Pa-3 PdSb2(111) on R-3m B6O(0001) was studied in r2SCAN+rVV10 with HSE06 band edges (remark: this method failed a lab check: a barrier's change between two metals on one substrate), where its electron barrier equals 0.305 eV and its hole barrier equals 2.50 eV.